r2SCAN ΔSCF predicts that a metal with a share of the trapped electrons at an O vacancy holding one H (charge -1; with two electrons trapped on metals) in amorphous InGaZnO$_{4}$ generated with a cooling rate of 3 K/ps (remark: not checked against measurements; a learned potential made the glass; without the cell's charged background, about 0.2 eV higher per unit of positive charge; some sites may ionize in a larger cell; some sites include a lasting rearrangement of the glass; most sites are probably less stable than at charge +1) has an In 3d binding energy minus its mean value in the defect-free film (averaged over 16 In sites) of -0.34 eV, a min. ΔBE(In 3d) (16 In sites, vs. mean In BE of the defect-free film) of -0.59 eV, an In 3d core-level binding energy shift relative to the In average in the defect-free film (maximum over 16 sites where the atom is In) of 0.03 eV, a mean In 3d core-level binding-energy shift over the 4 sites bonded to 3 O (relative to the In mean in the defect-free film) of -0.24 eV, a mean In 3d core-level binding-energy shift over the 4 sites bonded to 4 O (relative to the In mean in the defect-free film) of -0.43 eV and a mean In 3d core-level binding-energy shift over the 4 sites bonded to 5 O (relative to the In mean in the defect-free film) of -0.49 eV. LAK ΔSCF on r2SCAN geometries gives an In atom (neighbours O at 2.08, 2.09, 2.14, 2.18 and 2.20 Å; nearest metal In at 3.16 Å; 2.32 Å from the defect) at an O vacancy (charge +2; the missing O was bonded to 4 In; nearest metals In at 2.3 Å, In at 2.5 Å, In at 2.5 Å, In at 2.6 Å and In at 3.1 Å) in amorphous In2O3 (remark: not checked against measurements; a learned potential made the glass; without the cell's charged background, about 0.2 eV higher per unit of positive charge) an In 3d core-level binding energy shift relative to the In average in the defect-free film of 0.21 eV.